We ran HSE06+BSE on BiAlO2S in P4mm, #99 and found that its index of refraction n at a wavelength of 589 nm accounting for electron-hole attraction is 2.827.
When ordered Mg0.5Zn0.5O in Pmmn, #59 (+0.75% (100) biaxial strain) is calculated with HSE06+BSE, the index of refraction n at a wavelength of 589 nm accounting for electron-hole attraction is 1.978.
When AlSiCN in P3m1, #156 (-3% (11-20) biaxial strain) is calculated with HSE06+BSE, the index of refraction n at a wavelength of 589 nm accounting for electron-hole attraction is 2.508.
When Ba3SiO5 in P-43m is calculated with G0W0+BSE, the index of refraction n at a wavelength of 589 nm accounting for electron-hole attraction is 1.906.